{"compound": "Mo2Nb2S7Se", "space_group": "P3m1", "system": "As_S center (site 1 of 7), 1 out of 21", "method": "r²SCAN+D3(BJ)", "density of states within about 0.4 eV of the Fermi level [states/eV per atom]": 0.377}
{"compound": "yttrium oxide Y4O", "space_group": "Pm-3m", "system": "Lu_Y center (12-fold site), 1 out of 32", "method": "HSE06", "density of states within about 0.4 eV of the Fermi level [states/eV per atom]": 1.041}
{"compound": "NbMoS3Se", "space_group": "Cm", "method": "rVV10", "density of states within about 0.4 eV of the Fermi level [states/eV per atom]": 0.419, "spin polarisation near the Fermi level [%]": 0.62, "largest spin moment on one atom [μB]": 0.173}
{"compound": "SrPt4Ga2", "space_group": "P42/mnm", "system": "neutral Sr vacancy, 28-atom cell", "method": "HSE06", "density of states within about 0.4 eV of the Fermi level [states/eV per atom]": 0.291}
{"compound": "B7N5P2", "space_group": "R3m", "system": "Si_B center (site 5 of 7), x_Si = 14.3%", "method": "r2SCAN", "density of states within about 0.4 eV of the Fermi level [states/eV per atom]": 0.091}
{"compound": "niobium iron boride NbFeB4", "space_group": "P6/mmm", "system": "neutral V_Fe center, 24 atoms per supercell", "method": "MS0", "density of states within about 0.4 eV of the Fermi level [states/eV per atom]": 0.293}
{"compound": "Mg4AuSn intermetallic", "space_group": "R-3m", "system": "Zn_Mg center (10-fold site), 1 out of 16", "method": "r²SCAN+rVV10", "density of states within about 0.4 eV of the Fermi level [states/eV per atom]": 0.354}
{"compound": "Ru7CoAl8 intermetallic", "space_group": "Cmmm", "system": "neutral Co_Ru center (site 1 of 4), 32 atoms per supercell", "method": "r2SCAN", "density of states within about 0.4 eV of the Fermi level [states/eV per atom]": 0.692}
{"compound": "FePtNi2 intermetallic", "space_group": "I4/mmm", "system": "neutral Fe_Ni center, 32 atoms per supercell", "method": "r2SCAN", "density of states within about 0.4 eV of the Fermi level [states/eV per atom]": 0.702, "spin polarisation near the Fermi level [%]": -62.83, "net spin moment of the cell [μB]": 42.18, "largest spin moment on one atom [μB]": 3.265}
{"compound": "CrAu12Ag3", "space_group": "P4/mmm", "method": "LDA", "density of states within about 0.4 eV of the Fermi level [states/eV per atom]": 0.352, "spin polarisation near the Fermi level [%]": 8.68, "largest spin moment on one atom [μB]": 3.608}
{"compound": "KBa3Nb4O12", "space_group": "P4/mmm", "system": "neutral Ba vacancy (site 3 of 3), 40-atom cell", "method": "SG4", "density of states within about 0.4 eV of the Fermi level [states/eV per atom]": 0.189}
{"compound": "Au14ZnIn intermetallic", "space_group": "P4/mmm", "system": "neutral H_i center, 32 atoms per supercell", "method": "r²SCAN+SOC", "density of states within about 0.4 eV of the Fermi level [states/eV per atom]": 0.294}
{"compound": "WAl4 intermetallic", "space_group": "P1", "method": "AM05", "density of states within about 0.4 eV of the Fermi level [states/eV per atom]": 0.334}
{"compound": "ScAg5 intermetallic", "space_group": "P4/mmm", "system": "Zn_Ag center (next to 9 Ag and 1 Sc), 1 out of 20", "method": "MS-PBEl", "density of states within about 0.4 eV of the Fermi level [states/eV per atom]": 0.402}
{"compound": "strontium aluminum silicide Sr3Al2Si2", "space_group": "C2/m", "system": "Ge_Al center, 1 out of 10", "method": "PBEsol", "density of states within about 0.4 eV of the Fermi level [states/eV per atom]": 0.374}
{"compound": "CuAuPdY3Mg3", "space_group": "P3", "method": "PBEsol", "density of states within about 0.4 eV of the Fermi level [states/eV per atom]": 0.762}
{"compound": "Ca6PdAu5 intermetallic", "space_group": "C2/m", "system": "Ba_Ca center (next to 6 Au and 2 Pd), 1 out of 18", "method": "BEEF-vdW", "density of states within about 0.4 eV of the Fermi level [states/eV per atom]": 0.579}
{"compound": "scandium iron carbide Sc2FeC2", "space_group": "C2/m", "method": "BEEF-vdW", "density of states within about 0.4 eV of the Fermi level [states/eV per atom]": 0.578, "spin polarisation near the Fermi level [%]": 5.78, "largest spin moment on one atom [μB]": 0.679}
{"compound": "Y2Cu6Al intermetallic", "space_group": "P-3m1", "system": "Sc_Y center, 1 out of 6", "method": "MVS", "density of states within about 0.4 eV of the Fermi level [states/eV per atom]": 0.461}
{"compound": "Cr2B", "space_group": "I4/mcm", "system": "Cl substituting for B, 1 in 8", "method": "r2SCAN", "density of states within about 0.4 eV of the Fermi level [states/eV per atom]": 0.790}
{"compound": "Y3Fe2Co6Ni intermetallic", "space_group": "C2/m", "system": "neutral Y_Co center, 36 atoms per supercell", "method": "r²SCAN+rVV10", "density of states within about 0.4 eV of the Fermi level [states/eV per atom]": 0.847, "spin polarisation near the Fermi level [%]": -46.53, "net spin moment of the cell [μB]": 37.37, "largest spin moment on one atom [μB]": 2.853}
{"compound": "Y3GeC", "space_group": "Cmcm", "system": "neutral V_Ge center, 30 atoms per supercell", "method": "PBEsol", "density of states within about 0.4 eV of the Fermi level [states/eV per atom]": 0.833}
{"compound": "V4C2PS", "space_group": "P-6m2", "system": "neutral Vac_S center, 32 atoms per supercell", "method": "LDA", "density of states within about 0.4 eV of the Fermi level [states/eV per atom]": 0.583}
{"compound": "Co11Cu3", "space_group": "P-6m2", "method": "MS-PBEl", "density of states within about 0.4 eV of the Fermi level [states/eV per atom]": 0.734, "spin polarisation near the Fermi level [%]": -58.89, "largest spin moment on one atom [μB]": 1.796}
{"compound": "Fe2Co2PtNi3 intermetallic", "space_group": "Pmm2", "method": "vdW-DF-C09", "density of states within about 0.4 eV of the Fermi level [states/eV per atom]": 0.891, "spin polarisation near the Fermi level [%]": -47.50, "largest spin moment on one atom [μB]": 2.852}
{"compound": "CoNi3Cu4 intermetallic", "space_group": "Cmm2", "method": "r2SCAN", "density of states within about 0.4 eV of the Fermi level [states/eV per atom]": 0.851, "spin polarisation near the Fermi level [%]": -57.04, "largest spin moment on one atom [μB]": 1.962}
{"compound": "scandium copper selenide Sc2CuSe4", "space_group": "I41/amd", "system": "Br_Se center, 1 out of 16", "method": "PBEsol", "density of states within about 0.4 eV of the Fermi level [states/eV per atom]": 0.417}
{"compound": "ruthenia (RuO2)", "space_group": "P42/mnm", "system": "S_O center, 1 out of 16", "method": "HSEsol", "density of states within about 0.4 eV of the Fermi level [states/eV per atom]": 0.256}
{"compound": "tin indium oxide SnInO4", "space_group": "I-4m2", "system": "Ga_Sn center, 1 out of 5", "method": "PBEsol", "density of states within about 0.4 eV of the Fermi level [states/eV per atom]": 1.091}
{"compound": "Y3AgIn5", "space_group": "P31m", "method": "r²SCAN+SOC", "density of states within about 0.4 eV of the Fermi level [states/eV per atom]": 0.422}
{"compound": "Ni2AuIn intermetallic", "space_group": "P4/mmm", "system": "Cu_Au center, 1 out of 8", "method": "rMS-RPBEl", "remark": "doubtful: the average over energy may be far from the value at the Fermi level itself, and can even change the other way", "density of states within about 0.4 eV of the Fermi level [states/eV per atom]": 0.603}
{"compound": "Sr3Zn3Al intermetallic", "space_group": "P-1", "system": "neutral V_Zn center (next to 2 Zn), 28 atoms per supercell", "method": "HSE06", "density of states within about 0.4 eV of the Fermi level [states/eV per atom]": 0.577}